formula, space group, case, method, remark, substitution energy E_sub [eV]
PdZrAs, P31m, "substitutional Nb impurity at the Zr site, sublattice concentration 1/9", r²SCAN, -, 1.52
Sc4C3, I-43d, "As substituting for C, 1 in 12", r2SCAN+D3(BJ)-ATM, -, 0.08
AlCrZnS4, Imma, "substitutional Ga impurity at the Al site, sublattice concentration 1/4", MACE-MPA-0 (machine-learned potential), -, 1.41
GaWSrO5, C2/c, "substitutional Nb impurity at the W site, sublattice concentration 1/4", r²SCAN, doubtful, -2.78
ScTi5N6, C2/m, "C substituting for N (site 2 of 2), 1 in 24", PET-OMat-S (machine-learned potential), -, 1.79
Cs3IrO4, I4/mmm, "Pt substituting for Ir, 1 in 4", r2SCAN+rVV10, doubtful: it includes the strain energy of another functional's geometry, 1.24
Ca2Zn4InGa3, C222, "Sn substituting for Zn (site 1 of 3), 1 in 12", r2SCAN+SOC, -, 0.10
MoTa7, C2/m, "substitutional Nb impurity at the Ta site (next to 8 Ta), sublattice concentration 1/28", LDA, doubtful: it includes the strain energy of another functional's geometry, -0.01
In2AuSc3, P4/mmm, "substitutional Zn impurity at the In site, sublattice concentration 1/8", WC, doubtful: it includes the strain energy of another functional's geometry, 0.32
SrIrIn2, Cmcm, "Ba substituting for Sr, 1 in 8", PBEsol, -, 0.15
stannite copper zinc germanium selenide, I-42m, "substitutional Na impurity at the Cu site, sublattice concentration 1/8", r²SCAN, -, -1.03
PtPS, P213, "substitutional Cl impurity at the S site, sublattice concentration 1/16", PET-OMAD-S (machine-learned potential), -, 1.22
K2MgH4Cr2O10, P-1, "substitutional vanadium impurity at the Cr site, sublattice concentration 1/6", PBEsol, doubtful: the cell isn't fully relaxed, 0.47
zirconium pyrophosphate, Pnnm, "substitutional Si impurity at the P site, sublattice concentration 1/8", HSE06, -, 1.52
ordered Ga0.5Al0.5P0.5Sb0.5, Pm, "substitutional N impurity at the P site (site 1 of 2), sublattice concentration 1/8", r²SCAN, -, 0.87
6R-tantalum diselenide, -, "substitutional N impurity at the Se site (site 3 of 4), sublattice concentration 1/16", vdW-DF2, doubtful: it includes the strain energy of another functional's geometry, 0.32
Al3In4PAs6, R3m, "substitutional Ti impurity at the In site (site 1 of 4), sublattice concentration 1/12", HSE06, doubtful: it includes the strain energy of another functional's geometry, -0.05
Ag2BaSiSe2Te2, C2, "substitutional As impurity at the Se site, sublattice concentration 1/8", r2SCAN+SOC, doubtful: it includes the strain energy of another functional's geometry, 1.44
Ag2SnSe3, Fdd2, "Mn substituting for Ag (site 1 of 3), 1 in 8", r²SCAN, doubtful: it includes the strain energy of another functional's geometry, -0.65
tellurium tetraiodide, P-1, "substitutional Sb impurity at the Te site, sublattice concentration 1/6", LDA, doubtful: it includes the strain energy of another functional's geometry, -0.32
InPdPtY, F-43m, "substitutional Cu impurity at the Pt site, sublattice concentration 1/8", r²SCAN, -, 1.51
NaInTiF6, P312, "O substituting for F, 1 in 18", r2SCAN+rVV10, doubtful: it relaxed to a cell whose proportions differ from the given one's by over 8%, 2.01
ZrTeS4, -, "Sb substituting for Te in a sheet, 1 in 6", HSE06, doubtful: it includes the strain energy of another functional's geometry, -0.60
Ta2Fe3Ga, P63/mmc, "Al substituting for Ga, 1 in 6", PBEsol, -, -0.12
Ga5CoSr, P4/mmm, "substitutional Al impurity at the Ga site (12-fold site), sublattice concentration 1/20", r²SCAN, -, 0.32
Mg2Sc6CO, Fm-3m, "Zn substituting for Mg, 1 in 6", r²SCAN, -, -0.74
tantalum pentoxide, Cmmm, "substitutional Au impurity at the Ta site, sublattice concentration 1/8", AM05, doubtful: it includes the strain energy of another functional's geometry, 13.14
D022 titanium trialuminide, -, "substitutional Ru impurity at the Al site (site 2 of 2), sublattice concentration 1/27", r2SCAN+SOC, doubtful: it includes the strain energy of another functional's geometry, 0.32
CoTa2, I4/mcm, "substitutional Ni impurity at the Co site, sublattice concentration 1/8", r²SCAN, -, -0.23
ordered In0.25Al0.75P, Pm, "substitutional Zn impurity at the Al site (site 2 of 3), sublattice concentration 1/12", r²SCAN, -, 1.66
Cd4Zn4S7Se, P3m1, "In substituting for Zn (site 3 of 4), 1 in 12", PBEsol, -, 1.25
Ga2Co3La, P6/mmm, "substitutional Zn impurity at the Ga site, sublattice concentration 1/12", SevenNet-l3i5 (machine-learned potential), -, 0.58